First-principles data

HSE06 on r2SCAN+rVV10 geometries predicts that a polar o-phase (Pca21) ZrO2 (011) film with 4 layers of metal ions and vacuum on both sides (spontaneous polarization along c, positive termination takes up 1 OH⁻ and negative termination 1 H⁺, both per 38 Å²) (remark: not checked against measurements; rough, as the bare film leaves this phase) has a total-energy change per pair of compensating surface charges, relative to the bare film, with H2O consumed (negative if favored) of -0.582 eV.

HSE06 on r2SCAN+rVV10 geometries predicts that a polar o-phase (Pca21) HfO2 (011) film with 8 layers of metal ions and vacuum on both sides (polar axis [001], 37 Å² surface cell with 1 × (N substituted for O on the P+ surface, H⁺ adsorbed on the P− surface)) (remark: not checked against measurements; rough, as the bare film leaves this phase) has a reaction energy per pair of surface charges added to the bare film, consuming NH3 and releasing H2O (negative = favorable) of 2.231 eV.

r2SCAN+rVV10 gives a freestanding (110)-oriented tetragonal Hf0.5Zr0.5O2 (P42/nmc) thin film with a thickness of 4 cation layers (planes indexed in a 3.6 × 3.6 × 5.2 Å lattice, alternating hafnium and zirconium planes, 2 F replacing oxygen at each of 2 site(s) per 26 Å² per face) (remark: not checked against measurements; the film left that phase as it relaxed, and what it became depends on the search; the bare film was held to its symmetry) a reaction energy ΔEr of the pristine film with HF, releasing H2O, per O replaced by 2 F (negative if favourable) of -3.226 eV.